{"formula": "C14H12F12I2N2", "sg": "P-1", "xc": "r2SCAN+D3(BJ)", "remark": "doubtful", "electron band mass [mₑ]": 5.80}
{"formula": "tetragonal strontium hafnium oxide", "sg": "I4/mcm", "case": "ε_[110] = +0.75%, uniaxial", "xc": "PBEsol", "electron band mass [mₑ]": 0.62}
{"formula": "C10H10Au2Cl2N2Se2", "sg": "P-1", "xc": "r2SCAN+rVV10", "remark": "doubtful", "electron band mass [mₑ]": 4.30}
{"formula": "HfS3", "sg": "Cmcm", "xc": "rev-vdW-DF2", "electron band mass [mₑ]": 0.61}
{"formula": "MgBeCd4Se6", "sg": "P3m1", "xc": "PBEsol", "electron band mass [mₑ]": 0.09}
{"formula": "CdZnNaKSbP", "sg": "P3m1", "xc": "LDA", "remark": "doubtful: the gap is so narrow that the bands may be inverted", "electron band mass [mₑ]": 0.06}
{"formula": "zircon-type yttrium vanadate", "case": "biaxially strained by +2% in the (100) plane", "xc": "HSE06", "electron band mass [mₑ]": 1.11}
{"formula": "elemental nitrogen", "sg": "Immm", "case": "under 4.5 GPa", "xc": "LDA", "electron band mass [mₑ]": 1.06}
{"formula": "MgPb4SeTe4", "sg": "I4/mmm", "xc": "PBEsol", "electron band mass [mₑ]": 0.16}
{"formula": "Bi4Pt4Zr2Hf", "sg": "Aem2", "xc": "PBEsol", "remark": "doubtful: the gap is so narrow that the bands may be inverted", "electron band mass [mₑ]": 0.22}
{"formula": "RhBaO6I", "sg": "P312", "case": "under 5 GPa", "xc": "r2SCAN+rVV10", "remark": "doubtful", "electron band mass [mₑ]": 1.20}
{"formula": "C4H4N8", "sg": "P21/c", "xc": "r2SCAN+D4", "electron band mass [mₑ]": 1.66}
{"formula": "lead(II) tellurite", "sg": "P2_1/c", "xc": "PBEsol", "electron band mass [mₑ]": 0.69}
{"formula": "Ti3Ca4O10", "sg": "I4/mmm", "case": "under 5 GPa", "xc": "PBEsol", "electron band mass [mₑ]": 0.54}
{"formula": "GaCsTe2", "sg": "Ama2", "case": "+0.75% [100]/[001] shear strain", "xc": "optB88-vdW", "electron band mass [mₑ]": 0.73}
{"formula": "Li5NBr2", "sg": "Immm", "xc": "TASK", "remark": "doubtful", "electron band mass [mₑ]": 0.50}